DFT results

At the B2GP-PLYP-D3(BJ)//ωB97X-D3(BJ) level, fragmentation of a free AgCl molecule into Ag⁺ + Cl⁻ by inelastic electron scattering (remark: not checked against measurements) shows a thermodynamic threshold (T = 0 K) of 7.13 eV.
According to PBEsol + spin-orbit coupling + Landauer transport, Cl at the Σ3 (112)[1-10] symmetric tilt grain boundary in fcc Ir (substituting for Ir, 1.38 solute atoms per nm²) (remark: the same calculation in r2SCAN missed its lab check on pure metals' clean boundaries; may not be converged) has an additional specific resistance due to the solute of 0.054 fΩ m², a RA of 0.656 fΩ m², a R̄ of 55.5 % and a specific Landauer conductance (per unit area) of 0.8463 ×10¹⁵ S/m².
At the rev-vdW-DF2 level, CH3NH adsorbed on Si-terminated NiSi2(111) (remark: this method missed its lab check) shows a formation energy taking CH4(g), NH3(g) and H2(g) as reference states of 0.06 eV.
According to rev-vdW-DF2//r2SCAN+rVV10, the reaction EtOH → OEt* + H* (by O-H scission; EtOH = ethanol) on amorphous Ta2O5 film surface with an areal OH density of 4.7/nm² (1.27 nm² cell) (remark: not checked against measurements; one patch of a glass that a learned potential made; the slab has a lower form) has a ΔE, separated reactants → adsorbed products of -0.93 eV.